Calculated properties

Q: What does r2SCAN+rVV10 give for orthorhombic Nb3B4(001) on top of cubic TiN(100)?
A: The work of separation is 2.48 J/m², the shortest distance across is 2.28 Å and the contact potential is 1.40 eV.